First-principles data

Ag4CuSe4 (P1) / r2SCAN+rVV10 / average Bader charge of Ag 0.34 e / average Bader charge of Cu 0.49 e / average Bader charge of Se -0.46 e